{"compound": "Sc3Se", "space_group": "Cmcm", "method": "r2SCAN meta-GGA", "Vzz at the Se nucleus [×10²¹ V/m²]": -6.06, "electric field gradient asymmetry η at the selenium nucleus": 0.20}
{"compound": "AuCsTe", "space_group": "Pmma", "method": "r2SCAN+rVV10", "Vzz at the Cs nucleus [×10²¹ V/m²]": 5.14, "electric field gradient asymmetry η at the cesium nucleus": 0.97, "Cs NQCC (absolute value) [MHz]": 0.426, "highest ν_NQR(Cs) [MHz]": 0.082, "Vzz at the Te nucleus [×10²¹ V/m²]": -36.0, "electric field gradient asymmetry η at the tellurium nucleus": 0.48}
{"compound": "olivine-type Mg2Se4Sn", "method": "r2SCAN+rVV10", "Vzz at the Sn nucleus [×10²¹ V/m²]": -2.49, "electric field gradient asymmetry η at the tin nucleus": 0.61}
{"compound": "HfAsSe", "space_group": "Immm", "method": "r2SCAN meta-GGA", "Vzz at the Hf nucleus [×10²¹ V/m²]": -8.30, "electric field gradient asymmetry η at the hafnium nucleus": 0.53, "Hf NQCC (absolute value) [MHz]": 677, "highest ν_NQR(Hf) [MHz]": 141, "Vzz at the As nucleus [×10²¹ V/m²]": 21.6, "electric field gradient asymmetry η at the arsenic nucleus": 0.40}
{"compound": "Cs2RbCrCl6", "space_group": "Fm-3m", "method": "r2SCAN+U+rVV10", "Vzz at the Cs nucleus [×10²¹ V/m²]": 0.00, "Vzz at the Rb nucleus [×10²¹ V/m²]": 0.00, "Vzz at the Cr nucleus [×10²¹ V/m²]": 0.00, "Vzz at the Cl nucleus [×10²¹ V/m²]": 10.9, "electric field gradient asymmetry η at the chlorine nucleus": 0.00, "Cl NQCC (absolute value) [MHz]": 21.5}
{"compound": "RbLaO2", "space_group": "R-3m", "method": "r2SCAN meta-GGA", "Vzz at the Rb nucleus [×10²¹ V/m²]": -8.22, "electric field gradient asymmetry η at the rubidium nucleus": 0.00, "Rb NQCC (absolute value) [MHz]": 26.5, "highest ν_NQR(Rb) [MHz]": 13.3, "Vzz at the La nucleus [×10²¹ V/m²]": 19.4, "electric field gradient asymmetry η at the lanthanum nucleus": 0.00}
{"compound": "ZrTa2W", "space_group": "P4/mmm", "method": "r2SCAN meta-GGA", "Vzz at the Zr nucleus [×10²¹ V/m²]": -3.18, "electric field gradient asymmetry η at the zirconium nucleus": 0.00, "Zr NQCC (absolute value) [MHz]": 13.5, "highest ν_NQR(Zr) [MHz]": 4.05, "Vzz at the Ta nucleus [×10²¹ V/m²]": 7.21, "electric field gradient asymmetry η at the tantalum nucleus": 0.00}
{"compound": "AgCl6IrRb2", "space_group": "Fm-3m", "method": "r2SCAN+rVV10", "Vzz at the Rb nucleus [×10²¹ V/m²]": 0.00, "Vzz at the Ag nucleus [×10²¹ V/m²]": 0.00, "Vzz at the Ir nucleus [×10²¹ V/m²]": 0.00, "Vzz at the Cl nucleus [×10²¹ V/m²]": 21.8, "electric field gradient asymmetry η at the chlorine nucleus": 0.00, "Cl NQCC (absolute value) [MHz]": 43.1}